| formula | symmetry | method | Voigt–Reuss–Hill shear modulus [GPa] | Hill Young's modulus E_H [GPa] | elastic stiffness constant C11 [GPa] | elastic stiffness constant C12 [GPa] | elastic stiffness constant C13 [GPa] | elastic stiffness constant C33 [GPa] |
|---|---|---|---|---|---|---|---|---|
| trigonal CuMgSrSb2 | P3m1 | PET-OMAD-S (machine-learned potential) | 13.85 | 37.72 | 63.59 | 40.42 | 32.98 | 67.92 |
| NbRu3Al2 | P-3m1 | PET-MAD-S 1.6 (machine-learned potential) | 120.6 | 303.9 | 367.8 | 125.6 | 141.9 | 343.5 |